First-principles data

formula	space group	system	functional	remark	result
monoclinic ZrO2	P21/c	F on O's site next to Nb on Zr's site, charge +1, spin 1/2, on the O site with 3 Zr at a mean 2.09 Å, about C1 symmetry, nucleus: Nb with 6 O at 1.99 to 2.22 Å and 1 F at 2.23 Å, part of the defect and with the most spin	DD-PBE0 on HSE06 geometries	transition-metal guests' couplings missed their lab check; the orbital term is left out, and may be large	axial ⁹³Nb hyperfine coupling b (A∥ = a + 2b) -109 MHz
Hf2Si2O5N2 (amorphous)	-	one triplet O2 molecule, at one cell's bottleneck, in a ring of 2 Hf, 4 Si, 2 N and 4 O atoms, centred 1.84 Å from the nearest atom of the undisturbed glass, closest contact O to O 2.32 Å	r²SCAN+rVV10	a learned potential made the glass; the search can miss sites where the gas takes an electron or reacts; for the intact gas, which may also react with the glass	length of the hop over the barrier 4.0 Å; largest net move of an atom of the glass in the hop over the barrier 0.5 Å; barrier of that single hop from its shallower side (at coarser settings) 0.85 eV; barrier of that single hop from its deeper side (at coarser settings) 1.99 eV
amorphous In-Ga-Zn-O (In:Ga:Zn = 2:1:2)	-	O atom (bonded to 2 In, 1 Ga and 1 Zn; 3.63 Å from the defect) at interstitial H (charge -1; as a hydroxyl; nearest metals Zn at 2.4 Å, In at 2.5 Å, Zn at 2.6 Å, Zn at 3.0 Å and In at 3.0 Å)	LAK on r²SCAN geometries	such values missed their lab check; a learned potential made the glass; it may ionize in a larger cell; metals trap two of the electrons, and in HSE06 such forms are almost never as stable as charge +1; includes a lasting rearrangement of the glass	quadrupole coupling C_Q of ¹⁷O 2.39 MHz
Pd_4 on bare Si(100)-p(2×2) with tilted (buckled) dimers	-	lowest form found, unreacted with the surface	HSE06+D3(BJ)//r²SCAN+rVV10	the same calculation in r2SCAN+rVV10 missed its lab check; an atom lies within the surface; includes the cost of raising sunken adatoms to the surface; the intact adatom is only metastable; rests on an intact structure that is metastable against reacting with the surface; the flat form isn't level	binding energy per atom against isolated adatoms (positive if bound) 0.10 eV
one F atom on suspended monolayer hexagonal BN with a hexavacancy of one ring	-	-	r²SCAN+rVV10	barely checked against measurements	binding energy (at its deepest site, against the free atom, positive if bound) 5.57 eV; energy relative to ½ F2 (at its deepest site) -4.73 eV; energy relative to an adatom on the pristine sheet (at its deepest site) -3.94 eV
isolated Cu adatom at the B-type step (triangular microfacet) on Zn(0001)	-	-	transition-state theory on RPBE with r²SCAN+rVV10's prefactor	the same calculation in r2SCAN+rVV10 missed its lab check on barriers; the prefactor is assumed, and may be tenfold off; only a scale, as the barrier is under 3 kT	rate per path of descending the step by exchange (25 °C) 7.2e+11 s⁻¹; rate per path of descending the step by exchange (100 °C) 9.3e+11 s⁻¹; rate per path of descending the step by exchange (250 °C) 1.2e+12 s⁻¹; rate per path of descending the step by exchange (400 °C) 1.4e+12 s⁻¹
indium zinc oxide (amorphous, 1 In per 2 Zn)	-	O atom (bonded to 2 In and 1 Zn; to 2 In and 2 Zn without the defect; 1.82 Å from the defect) at interstitial H (charge +1; as a hydroxyl; nearest metals Zn at 2.3 Å, In at 2.5 Å, In at 2.6 Å, In at 2.8 Å and In at 2.9 Å)	HSE06 on r²SCAN geometries	such values missed their lab check; a learned potential made the glass	quadrupole coupling C_Q of ¹⁷O 4.38 MHz
sapphire (Al2O3)	-	interstitial W atom (W(i)), charge +2, spin 1, about S6 symmetry, nucleus: Al with 6 O at 1.81 to 2.00 Å, 2.89 Å from the atom with the most spin, mean of 6 alike	HSE06	the isotropic part lacks core polarization	principal ²⁷Al hyperfine value (smallest in size) 4.05 MHz; principal ²⁷Al hyperfine value (middle in size) 4.21 MHz; principal ²⁷Al hyperfine value (largest in size) 6.20 MHz
adsorbate-free Ru(0001)	-	band of the C-H stretch of CH3 bonded to C (the 3rd highest in wavenumber of 3 such; one mode per cell) at the reacting site after the step Cu(acac)2 → Cu(acac)* + acac*, 1.0 nm² cell	r²SCAN+rVV10	such values missed their lab check in r2SCAN+rVV10; the product may have lower forms	harmonic wavenumber 2628 cm-1; anharmonic wavenumber (Morse estimate) 2442 cm-1; harmonic wavenumber with D in place of H 1923 cm-1
gallium zinc oxide (amorphous, 5 Ga per 1 Zn)	-	Ga atom (neighbours O at 1.86, 1.89 and 1.95 Å; nearest metal Ga at 3.07 Å; 1.87 Å from the defect) with the most spin in its sphere at an O vacancy (charge +1; the missing O was bonded to 3 Ga; nearest metals Ga at 1.9 Å, Ga at 2.1 Å, Ga at 2.9 Å, Ga at 3.0 Å and Zn at 3.5 Å)	HSE06 on r²SCAN geometries	not checked against measurements; a learned potential made the glass; this method's Ga and In couplings were 30 to 70% too small in two measured radicals; the isotropic part lacks core polarization; this form is never the stable one in HSE06	isotropic ⁶⁹Ga hyperfine coupling 2719 MHz; principal ⁶⁹Ga hyperfine value (smallest in size) 2648 MHz; principal ⁶⁹Ga hyperfine value (middle in size) 2649 MHz; principal ⁶⁹Ga hyperfine value (largest in size) 2860 MHz
gaseous Ga(Me-amd)	-	name: (N,N'-dimethylacetamidinato)gallium	G0W0@ωB97X-D3(BJ)//ωB97X-D3(BJ)	not checked against measurements	binding energy of occupied level 2 (counted from the highest, with levels of like energy grouped) 7.8 eV; binding energy of occupied level 3 (counted from the highest, with levels of like energy grouped) 10.6 eV; binding energy of occupied level 4 (counted from the highest, with levels of like energy grouped) 11.6 eV; binding energy of occupied level 5 (counted from the highest, with levels of like energy grouped) 12.1 eV; binding energy of occupied level 6 (counted from the highest, with levels of like energy grouped) 13.5 eV; binding energy of occupied level 7 (counted from the highest, with levels of like energy grouped) 14.1 eV
the reaction acac* + N2H4* → Hacac* + NH2NH* on Rh(100)	-	Hacac: acetylacetone (enol), acac: acetylacetonate	optB88-vdW//rev-vdW-DF2	not checked against measurements	reaction energy (each species adsorbed separately) -0.37 eV
Cl migration (inward) at NbSi2(10-12) (Si termination)	-	1.0 Cl atoms/nm², from its most stable site up to 2.15 Å deep to that 2.15 to 4.3 Å deep	RPBE on rescaled rev-vdW-DF2 geometries	not checked against measurements; a host atom moved far off its site; metastable, as a structure with a displaced host atom lies over 1 eV lower; the saddle leads to a state with a displaced host atom; not the effective barrier, as the route passes a lower minimum that would trap the atom	energy of the saddle point relative to the starting site (without zero-point energy) 1.29 eV
cassiterite (SnO2)	-	Sn-site Ti (Ti(Sn)), net spin 1 μB at charge +1 and 0 μB at charge 0	HISS	such barriers missed their lab check, and real ones can be far lower	classical capture barrier from the configuration-coordinate curves (electron capture at charge +1) 0.56 eV
second saddle point on the path by which F⁻ cleaves the Ga–O bond of the Ga2O3 model compound GaCl2(H2O)-OGa(OH)2(H2O) in water	-	3 further explicit waters, etchant at 1 mol/L, a path on which the metal first binds the new group; at this point: Ga-O breaks	B3LYP-D4/C-PCM	-	Ga-O distance (bond to the leaving group) 2.652 Å; magnitude of the imaginary frequency 67 cm-1
AlAs	-	vacancy on the Al sublattice (V(Al)), net spin 3 μB at charge 0 and 2 μB at charge -1	r²SCAN	the spin is unsure; from an extrapolated curve; such barriers missed their lab check, and real ones can be far lower	classical capture barrier from the configuration-coordinate curves (hole capture at charge -1) 0.18 eV
SiO2/Si0.5Ge0.5(001) strained to Si	-	Si atom (bonded to 1 H at 1.46 Å and 3 O at 1.63 to 1.65 Å; bonded to the added H; 2.0 Å into the amorphous SiO2 from the interface) at interstitial H (charge -1; 2.0 Å into the amorphous SiO2 from the interface) in a stack	r²SCAN ΔSCF on HSE06 geometries	atoms' shifts narrowly missed their lab check; one small model of the interface; the alloy is an ordered stand-in; the frozen core made Si's shifts 12% too large in test molecules	core-level Si 2p binding-energy shift (relative to the same atom without the defect) -0.38 eV
C dangling bond (backed by three Si, a C adatom over a second-layer C) with added SH near the interface of SiO2 on the polar faces of 4H-SiC	-	0.4 Å into the amorphous SiO2 from interface 1, the Si face, (0001), of 4H-SiC against SiO2	HSE06	one site in one model; a lower structure may be missing; the passivant also bonds to other atoms; the defect moves or rebonds away from this site; a nearby site is lower; a lower state of another sort isn't counted; its depth differs with its charge; this method missed its lab check	transition level above valence band of 4H-SiC (+1/0) 2.03 eV
first-order saddle point on the gas-phase ligand-exchange pathway from Si(CH2CH3)2(CH3)2 + Zn(C2H5)2 to Si(CH2CH3)3(CH3) + Zn(C2H5)(CH3)	-	singlet path	ωB97X-D3(BJ)	-	Si-C distance (breaking bond) 2.39 Å; Si-C Mayer bond order (breaking bond) 0.42; Zn-C distance (breaking bond) 2.10 Å; Zn-C Mayer bond order (breaking bond) 0.56; Si-C distance (forming bond) 2.43 Å; Si-C Mayer bond order (forming bond) 0.41
bare Cu(100)	-	C atom (bonded to 3 F and C; one of 2 alike) of intact adsorbed hexafluoroacetylacetone (enol), coverage 0.99 per nm²	RPBE ΔSCF on r²SCAN+rVV10 geometries	not checked against measurements	core-level C 1s binding-energy shift (relative to C bonded to 3 F and C in gaseous Hhfac, a mean over 2 such atoms, after adding the adsorbate-free surface's work function) -2.96 eV
Si dangling bond (backed by three Si) with added Br near the interface of SiO2 on Si0.75Ge0.25(001) strained to Si	-	0.8 Å into the Si0.75Ge0.25 from interface 2	r²SCAN	one site in one model; shallow levels aren't counted; a lower structure may be missing	stable charge across the gap of Si0.75Ge0.25 0.00 e
GaN	-	P–As defect pair (P(N)–As(N)), charge +1, spin 1/2, about C1 symmetry, nucleus: Ga with 2 N at 1.87 Å, 1 P at 2.23 Å and 1 As at 2.30 Å, 2.3 Å from the atom with the most spin	HSE06	the isotropic part lacks core polarization	isotropic ⁶⁹Ga hyperfine coupling a -58.2 MHz; axial ⁶⁹Ga hyperfine coupling b (A∥ = a + 2b) 27.9 MHz
bare β-Si3N4(0001)	-	N atom (bonded to 2 C and Si, and to Si of the surface; one of 2 alike) of intact adsorbed SiMe2(NMe2)2, coverage 0.67 per nm²	PBEsol ΔSCF on r²SCAN+rVV10 geometries	its lab check passed, but had no case like this; the surface is metastable, as it has a lower form; at best metastable, as a reacted form is lower	core-level N 1s binding energy (from the vacuum level of the adsorbate-free surface, calibrated to one measured line) 405.87 eV; core-level N 1s binding-energy shift (relative to the substrate's own line) 3.06 eV
the reaction H2* → 2 H* on Si-terminated MnP-type RhSi(011) (axes b < a < c) precovered with 12.6 Si per nm²	-	1.58 nm² cell	harmonic transition-state theory on rev-vdW-DF2	this method missed its lab check on clean surfaces' barriers; the search may have missed a lower arrangement of the layer	log10 of the forward rate constant in s⁻¹ (200 °C) 3.4; log10 of the forward rate constant in s⁻¹ (300 °C) 4.4; log10 of the forward rate constant in s⁻¹ (400 °C) 5.1; log10 of the backward rate constant in s⁻¹ (300 °C, per site at unit coverages) 2.8; log10 of the reaction probability per collision from the gas (300 °C) -6.5
bare monoclinic HfO2(001)	-	surface Hf atom (bonded to 4 O, and to O and C of the adsorbate; 0.7 Å below the adsorbate-free surface's top heavy atom) beside reacted AlMe2(OiPr) (split into C4H10AlO (on Hf and O) and CH3 (on Hf)), coverage 0.95 per nm²	PBEsol ΔSCF on r²SCAN+rVV10 geometries	its lab check passed, but had no case like this; the surface is metastable, as it has a lower form; other products may be lower; less sure for a transition metal in a compound	core-level Hf 4f7/2 binding-energy shift (relative to the substrate's own line) 0.06 eV
Cu3Al	Pmmn	isolated [001] nanowire with a diameter of 0.64 nm, made, with the a axis shorter than b, 12 atoms per repeat, as Al3Cu9	PBEsol on rescaled r²SCAN geometries	not checked against measurements; partly reconstructed from the ideal cut	excess energy over the bulk crystal (0 K) 0.954 eV/atom; excess energy per nominal surface area (0 K) 2.04 J/m²
amorphous In-Ga oxide (In:Ga = 2:1)	-	O atom (bonded to 2 In and 1 Ga at 1.92 to 2.17 Å), defect-free, quenched sample 7	r²SCAN	such values missed their lab check; a learned potential made the glass	quadrupole coupling C_Q of ¹⁷O 4.48 MHz; field-gradient asymmetry η 0.60
single Pt adatom on clean RuO2(110)	-	-	RPBE	the same calculation in r2SCAN+rVV10 missed its lab check on metal adatoms; the slab's magnetism may be an artefact	adsorption energy from the free atom (negative if bound) -2.617 eV
amorphous SiO2 with 4.1 OH/nm²	-	band of the O-H stretch of OH bonded to Si (2 modes per cell) at the reacting site before the step O-H* + O-Ru(C5H5)* → (O)2Ru* + CpH (earlier: RuCp2 binds at O-H and loses Cp as CpH), 1.5 nm² cell	PBEsol	one small patch, and a learned potential made the glass	mean length of the stretching bonds 0.971 Å
Ru2Si	Pnma	isolated [010] nanowire with a diameter of 0.79 nm, made, 15 atoms per repeat, as Ru10Si5	r²SCAN	-	share of the bulk's bonds lost in the ideal cut (bonds of up to 2.94 Å) 33 %; share of undercoordinated atoms in the ideal cut 87 %
4H-SiC	-	Sc–Al defect pair (Sc(Si)–Al(Si)), in its lowest form at each charge	r²SCAN	the pair may not be bound; not checked against measurements	lowest principal value of the elastic dipole (positive if it expands the crystal) (charge -2, Fermi level at the valence band top) 18.1 eV; middle principal value of the elastic dipole (positive if it expands the crystal) (charge -2, Fermi level at the valence band top) 19.1 eV; highest principal value of the elastic dipole (positive if it expands the crystal) (charge -2, Fermi level at the valence band top) 20.9 eV
InGaZnO4 in a low-density amorphous state at 5.24 g/cm³	-	O atom (neighbours Ga at 1.86 Å (which has 4 O), Zn at 1.99 Å (5 O), Zn at 2.06 Å (5 O), In at 2.34 Å (6 O)), defect-free, quenched sample 5, 1 eV broadening, energy scale calibrated to ZnO's measured peak	LAK with a full core hole on r²SCAN geometries	such values missed their lab check; a learned potential made the glass	onset of the O K-edge absorption (where the cross-section reaches 0.25 Mb) 532.16 eV; centroid of the O K-edge absorption (over 528 to 548 eV) 538.54 eV; peak energy of the O K-edge absorption (1st of 2 peaks) 534.6 eV; peak energy of the O K-edge absorption (2nd of 2 peaks) 538.7 eV